amorphous In-Ga-Zn oxide (In:Ga:Zn = 10:1:1), 11 O atoms (those within 4 Å of the defect) at an O vacancy (charge +2; the missing O was bonded to 3 In and 1 Zn; nearest metals In at 2.0 Å, Zn at 2.2 Å, In at 2.2 Å, In at 2.9 Å and Zn at 3.1 Å) by DFT (r2SCAN) (remark: not checked against measurements; a learned potential made the glass; includes a lasting rearrangement of the glass; without the cell's charged background, about 0.2 eV higher per unit of positive charge) => mean initial-state O 1s binding-energy shift (relative to the same atoms without the defect) 0.27 eV